Calculated properties

Task: estimate the r2SCAN meta-GGA result for a normal As-As bond close to the interface between Al2O3 and the As-terminated GaAs(001) surface (1.0 Å into the GaAs from interface 1, the upper As-terminated (001) face of GaAs against Al2O3, total charge +1, reaction: among the atoms of As-H-As, a step that breaks As-As and As-H and forms As-As and As-H) (remark: one path at one site in one model; not checked against measurements).
Answer: reaction energy (final less initial state) -0.28 eV

Task: estimate the r2SCAN+rVV10 result for V_O defect in the interface region of Al2O3 on Al0.25Ga0.75N(0001) (1.1 Å into the amorphous Al2O3 from interface 1, the Ga face, (0001), of Al0.25Ga0.75N against Al2O3, total charge 0, reaction: the O vacancy + H2 → 2 H on its cations) (remark: one path at one site in one model; the start was held apart, and is no minimum; not checked against measurements).
Answer: reaction energy (final less initial state) -2.13 eV

Q: What does r2SCAN+rVV10 give for an As dangling bond (backed by one As, one Ga and one In) near the interface of Al2O3 on As-terminated In0.5Ga0.5As(001) (1.3 Å into the In0.5Ga0.5As from interface 1, the upper As-terminated (001) face of In0.5Ga0.5As against Al2O3, total charge 0, reaction: among the atoms of As• + HCl, a step that breaks Al-O and Cl-H and forms As-H, Al-Cl, O-Al, O-Al, Al-O and Al-Cl) (remark: one path at one site in one model; may include a change elsewhere in the stack; the start is hardly a minimum; not checked against measurements)?
A: The reaction energy (final less initial state) is -2.09 eV.

Task: estimate the HISS result for an unsaturated bond on a Si atom bonded to three C atoms, close to the interface of SiO2 on 4H-SiC(11-20) (0.8 Å into the 4H-SiC from interface 1, total charge 0, reaction: Si-H + H2O → Si-OH + H2) (remark: one path at one site in one model; the reactants have a lower arrangement; the products have a lower arrangement; not checked against measurements).
Answer: reaction energy (final less initial state) 1.23 eV

Q: What does RPBE give for a near-interface oxygen vacancy in the a-Al2O3/ZnO(11-20) stack (2.3 Å into the ZnO from interface 1, total charge 0, reaction: the O vacancy + H2 → 2 H on its cations) (remark: one path at one site in one model; not checked against measurements)?
A: The reaction energy (final less initial state) is -0.85 eV.

Task: estimate the HISS result for a regular Hf-O bond in the near-interface region of HfO2 on the In-terminated (001) surface of InAs (3.2 Å into the amorphous HfO2 from interface 1, the upper cation-terminated (001) face of InAs against HfO2, total charge 0, reaction: among the atoms of Hf-O + H2, a step that breaks In-O, In-O, O-Hf, O-Hf, Hf-O and H-H and forms In-O, In-H, O-Hf, O-H, O-Hf, Hf-O and Hf-O) (remark: one path at one site in one model; not checked against measurements).
Answer: reaction energy (final less initial state) 0.41 eV